Simulation summary

formula; space group; method; result
RuO2; P42/mnm; PBEsol+DMFT; "maximum long-time d-shell magnetic moment in the paramagnetic phase 0.689 μB; largest instantaneous d-shell magnetic moment 1.673 μB; quasi-particle mass in units of the bare band mass 1.722"
HfTi2Pd4Sb4; Ama2; r2SCAN meta-GGA; average volume per atom 21.6 Å³/atom